Simulation summary

crystal  case  functional  remark  quadrupole coupling C_Q of ⁷¹Ga [MHz]
amorphous InGaZnO4 (cooled at 3 K/ps)  Ga atom (bonded to 4 O; 2.60 Å from the defect) at an O vacancy (charge +2; the missing O was bonded to 2 In and 1 Ga; nearest metals In at 2.5 Å, In at 2.6 Å, Ga at 2.6 Å, Ga at 3.2 Å and Zn at 3.2 Å)  HSE06 on r²SCAN geometries  such values missed their lab check; a learned potential made the glass  -30.1